crystal	space group	case	functional	remark	total magnetic moment per atom [μ_B/atom]
MnPtSe3S	Pm	-	LDA	-	0.47
(100)-oriented Bi1 Gd2 O2 surface	I4/mmm, no. 139	5.8 Å slab	HSE06	-	2.84
URh2Ge2	P4/nmm	-	rVV10	not the ground state	0.44
(0001)-oriented Mn1 Pt3 surface	P6_3/mmc, no. 194	9.0 Å slab	r2SCAN	-	1.23
Al1 Fe5 Mn2	I4/mmm, no. 139	-	HSE06	doubtful: the run may have ended in a false, metastable or unconverged electronic or spin state	2.14
(110)-oriented Bi1 Mn1 O4 surface	I4_1/amd, no. 141	7.7 Å slab	r2SCAN	-	0.33
(0001)-oriented Fe2 Mn1 Ni2 surface	R-3m, no. 166	4.0 Å slab	LDA	-	2.25
(11-20)-oriented Co3 Cu1 surface	R-3m, no. 166	6.1 Å slab	r2SCAN	-	1.40